First-principles data

At the MS-PBEl level, a neutral vacancy on the Au sublattice (V_{Au}) (site 2 of 2) in PdAu6Sn (space group P-6m2) (24-site supercell) shows a N(E) within ~0.4 eV of EF of 0.353 states/eV per atom. According to PET-MAD-S 1.6 (machine-learned potential), a neutral vacancy on the Sr sublattice (V_{Sr}) (site 2 of 2) in Sr8AsP5 (space group I-4) (supercell size: 28 atoms, reference: pure elements) has a formation enthalpy of 4.41 eV.